Simulation summary

BEEF-vdW run on Zr3STe3Se2 [#1] finished: atomic volume = 30 Å³ per atom
r²SCAN run on SrRh2B2N [#139], pressurized to 10 GPa finished: atomic volume = 12 Å³ per atom